Within GGA-PBEsol, Al₃Ni₂Co₃Ti₂ (P4mm) (+1.5% uniaxial strain parallel to [100]) is found to have a net moment of 0.04 μB/atom.